Calculated properties

* orthorhombic BaMgF4 (Cmc21, No. 36): vdW-DF3-opt2 (remark: doubtful: it includes the strain energy of another functional's geometry) formation energy from the elements -3.86 eV/atom
* trigonal InAl3AsSb3 (P3m1, No. 156): DFT-PBEsol formation energy from the elements -0.13 eV/atom
* Na2PdO3 (C2/m): SOGGA11 (remark: doubtful: it includes the strain energy of another functional's geometry) formation energy from the elements -0.71 eV/atom
* rhombohedral In3Al2P4Sb (R3m, No. 160): DFT (LDA) (remark: doubtful: it includes the strain energy of another functional's geometry) formation energy from the elements -0.27 eV/atom
* TiNbC (R3m): RPA@r2SCAN formation energy from the elements -0.59 eV/atom
* cubic MgZrIrTl (F-43m, No. 216): PET-MAD-S 1.6 (machine-learned potential) formation energy from the elements -0.23 eV/atom
* Ca4Bi6O13 (Amm2): DFT (LDA) (remark: doubtful: it includes the strain energy of another functional's geometry) formation energy from the elements -2.17 eV/atom
* tetragonal MgY2ZrN4 (I-42m, No. 121): DFT-r2SCAN formation energy from the elements -1.53 eV/atom